First-principles data

Task: estimate the BEEF-vdW result for Ni10Ag2ZnSb3 (Pmm2, orthorhombic) (dopants close together) (remark: doubtful: it includes the strain energy of another functional's geometry).
Answer: interaction energy of the pair (negative for attraction) -0.762 eV

Task: estimate the mTASK result for the TlAsF6 (11-20) surface (R-3, rhombohedral) (11.3 Å thick film).
Answer: ionization potential 9.72 eV

Q: What does r2SCAN+D3(BJ) give for Mo2SSeTe2 (C2/m, monoclinic)?
A: The hole mass (harmonic mean over directions) is 0.983 m_e.

Q: What does hybrid DFT (HSE06) give for the K2HgCl4 (010) surface (C2/m, monoclinic) (6.2 Å thick film)?
A: The ionization potential is 6.34 eV.

Task: estimate the SCAN+rVV10 result for As_Ni (site 2 of 3) in Ba6Ni5O15 (R32, rhombohedral) (1 of 5 replaced) (remark: doubtful: it includes the strain energy of another functional's geometry).
Answer: substitution energy -1.74 eV

Task: estimate the HISS result for Mo3Ru5 (P-6m2, hexagonal).
Answer: density of states within about 0.2 eV of the Fermi level 0.679 states/eV per atom

Q: What does DFT-PBEsol give for Ta3VCo2 (Fmm2)?
A: The volume is 14.4 Å³ per atom.

Task: estimate the r2SCAN+SOC result for the Li6UO6 (10-11) surface (R-3m, rhombohedral) (15.5 Å thick film).
Answer: surface energy 0.52 J/m²

Task: estimate the HSE12s result for the Na6CdGe2 (010) surface (C2/m, monoclinic) (10.4 Å thick film).
Answer: work function 3.21 eV

Task: estimate the r2SCAN+rVV10 result for neutral Vac_Zn (site 1 of 3) in Ca2Zn4InGa3 (P-4m2, tetragonal) (30-atom supercell, elemental reference states).
Answer: defect formation energy 1.47 eV

Task: estimate the DFT-PBEsol result for the Pd7Cu5 (100) surface (C2/m, monoclinic) (3.6 Å thick film).
Answer: work function 4.80 eV

Task: estimate the DFT (r2SCAN) result for the (010) surface of InAl2Sb3 (Imm2) (13.3 Å film).
Answer: surface energy 0.63 J/m²